compound; symmetry; method; formation energy per atom [eV per atom]
Y2CuIn; Fm-3m; DFT-r2SCAN; -0.39